{"compound": "trigonal InLi₆Ba₂", "space_group": "P3̄m1", "system": "+1.5% [0001] uniaxial strain", "method": "PET-OMat-S (machine-learned potential)", "strain-induced change in total energy [meV per atom]": 0.421, "uniaxial stress (+ tensile, − compressive) [GPa]": 0.301}
{"compound": "Sc2S2Se", "space_group": "Immm", "system": "+1.5% shear strain between [001] and [100]", "method": "PET-MAD-S 1.6 (machine-learned potential)", "strain-induced change in total energy [meV per atom]": 0.687, "τ_shear [GPa]": 0.652}
{"compound": "monoclinic tungsten(V) oxide", "space_group": "C2/c", "system": "-2% (001) biaxial strain", "method": "HSE06 hybrid DFT", "strain-induced change in total energy [meV per atom]": 10.96, "mean biaxial stress (tension positive) [GPa]": -7.296}
{"compound": "HfZrTi6N8", "space_group": "Fmmm", "system": "+3% shear strain between [100] and [010]", "method": "PET-OMAD-S (machine-learned potential)", "strain-induced change in total energy [meV per atom]": 3.082, "τ_shear [GPa]": 3.335}
{"compound": "perovskite AlTi₃N", "system": "+1.5% (111) biaxial strain", "method": "GGA-PBEsol", "strain-induced change in total energy [meV per atom]": 4.260, "mean biaxial stress (tension positive) [GPa]": 3.275}
{"compound": "tetragonal platinous sulfide", "system": "-0.75% (001) biaxial strain", "method": "GFN1-xTB (tight binding)", "remark": "doubtful: it relaxed to a cell whose proportions differ from the given one's by over 8%", "strain-induced change in total energy [meV per atom]": 0.564, "mean biaxial stress (tension positive) [GPa]": -0.649}
{"compound": "Fe3CoPt2", "space_group": "P2/m", "system": "-3.6% biaxial strain in the (010) plane, other dimensions held", "method": "EAM (force field)", "strain-induced change in total energy [meV per atom]": 42.84, "mean biaxial stress (tension positive) [GPa]": -16.79}
{"compound": "orthorhombic AlGa₂PAs₂", "space_group": "Imm2", "system": "-3% (010) biaxial strain", "method": "SevenNet-0 (machine-learned potential)", "strain-induced change in total energy [meV per atom]": 15.50, "mean biaxial stress (tension positive) [GPa]": -3.674}
{"compound": "trigonal W₃TiHf₂C₂", "space_group": "P3m1", "system": "+2.25% (0001) biaxial strain", "method": "PET-OMat-S (machine-learned potential)", "strain-induced change in total energy [meV per atom]": 16.05, "mean biaxial stress (tension positive) [GPa]": 7.313}
{"compound": "InAl5As3P3", "space_group": "P3m1", "system": "-1.5% uniaxial strain along [11-20]", "method": "GFN1-xTB (tight binding)", "strain-induced change in total energy [meV per atom]": 1.135, "uniaxial stress (+ tensile, − compressive) [GPa]": -1.134}
{"compound": "tetragonal ordered Ge₀.₅Si₀.₅O₂", "space_group": "P4̄2₁m", "system": "biaxially strained by +1.6% in the (100) plane, cell otherwise fixed", "method": "MACE-MPA-0 (machine-learned potential)", "strain-induced change in total energy [meV per atom]": 8.723, "mean biaxial stress (tension positive) [GPa]": 9.545}
{"compound": "post-perovskite Fe2O3", "space_group": "Cmcm", "system": "+2.4% biaxial strain in the (010) plane", "method": "r2SCAN meta-GGA", "remark": "doubtful", "strain-induced change in total energy [meV per atom]": 11.04}
{"compound": "rhombohedral Al₆GaSb₄As₃", "space_group": "R3m", "system": "+1.5% (0001) biaxial strain", "method": "GGA-PBEsol", "strain-induced change in total energy [meV per atom]": 4.537, "mean biaxial stress (tension positive) [GPa]": 1.821}
{"compound": "tetragonal Ga₂Se₂Te", "space_group": "I4₁md", "system": "+1.5% (001) biaxial strain", "method": "MACE-MPA-0 (machine-learned potential)", "strain-induced change in total energy [meV per atom]": 2.210, "mean biaxial stress (tension positive) [GPa]": 0.769}
{"compound": "monoclinic ordered MoTe₁.₂₅S₀.₇₅", "space_group": "Cm", "system": "+1.5% [001]/[010] shear strain", "method": "r²SCAN+rVV10", "strain-induced change in total energy [meV per atom]": 0.962, "τ_shear [GPa]": 0.898}
{"compound": "tetragonal USbBi", "space_group": "P4/nmm", "system": "+3.6% (100) biaxial strain", "method": "SevenNet-0 (machine-learned potential)", "strain-induced change in total energy [meV per atom]": 9.917, "mean biaxial stress (tension positive) [GPa]": 1.701}
{"compound": "monoclinic In₂Y₄O", "space_group": "P2₁/m", "system": "+2% (001) biaxial strain", "method": "MACE-MPA-0 (machine-learned potential)", "strain-induced change in total energy [meV per atom]": 4.941, "mean biaxial stress (tension positive) [GPa]": 1.433}
{"compound": "Ta4Os2NiPdSn4", "space_group": "I-4", "system": "-1.5% biaxial strain in the (001) plane", "method": "r2SCAN meta-GGA", "strain-induced change in total energy [meV per atom]": 7.641, "mean biaxial stress (tension positive) [GPa]": -4.272}
{"compound": "orthorhombic C₂Cl₂FNS", "space_group": "P2₁2₁2₁", "system": "+1.2% (001) biaxial strain", "method": "rVV10", "strain-induced change in total energy [meV per atom]": 0.263, "mean biaxial stress (tension positive) [GPa]": 0.163}
{"compound": "orthorhombic hafnium triselenide", "space_group": "Cmcm", "system": "-1% (010) biaxial strain", "method": "r²SCAN+D3(BJ)", "strain-induced change in total energy [meV per atom]": 2.074, "mean biaxial stress (tension positive) [GPa]": -1.405}
{"compound": "rhombohedral ordered MgS₀.₂Se₀.₂Te₀.₆", "space_group": "R3m", "system": "-1.2% [11̄00] uniaxial strain", "method": "MACE-MPA-0+D3(BJ) (machine-learned potential)", "strain-induced change in total energy [meV per atom]": 0.553, "uniaxial stress (+ tensile, − compressive) [GPa]": -0.493}
{"compound": "Ag12In3Bi", "space_group": "Im-3m", "system": "-3.6% uniaxial strain along [001], other dimensions held", "method": "r2SCAN meta-GGA", "strain-induced change in total energy [meV per atom]": 8.408, "uniaxial stress (+ tensile, − compressive) [GPa]": -3.902}
{"compound": "orthorhombic Mg₃P₂O₈", "space_group": "Cmce", "system": "biaxially strained by +2% in the (001) plane, cell otherwise fixed", "method": "PET-MAD-S 1.6 (machine-learned potential)", "strain-induced change in total energy [meV per atom]": 6.606, "mean biaxial stress (tension positive) [GPa]": 4.969}
{"compound": "orthorhombic AlGa₂As₃", "space_group": "Cmc2₁", "system": "ε = -1.5% along [100], all other strain components zero", "method": "r2SCAN meta-GGA", "strain-induced change in total energy [meV per atom]": 2.431, "uniaxial stress (+ tensile, − compressive) [GPa]": -2.200}